{"formula": "gas-phase reaction Y(NMe2)3 + NH3 → Y(NH2)(NMe2)2 + HNMe2", "xc": "ωB97M-V//PBE0-D3(BJ)", "remark": "not checked against measurements", "reaction Gibbs energy, ΔrG, at T = 298 K and p = 1 bar [kJ/mol]": -14, "reaction Gibbs energy, ΔrG, at T = 500 K and p = 1 bar [kJ/mol]": -21, "reaction Gibbs energy, ΔrG, at T = 700 K and p = 1 bar [kJ/mol]": -28}
{"formula": "gas-phase reaction Rh(OAc)3 + H2 → RhH(OAc)2 + AcOH", "xc": "ωB97M-V//PBE0-D3(BJ)", "remark": "not checked against measurements", "reaction Gibbs energy, ΔrG, at T = 298 K and p = 1 bar [kJ/mol]": -7, "reaction Gibbs energy, ΔrG, at T = 500 K and p = 1 bar [kJ/mol]": -22, "reaction Gibbs energy, ΔrG, at T = 700 K and p = 1 bar [kJ/mol]": -36}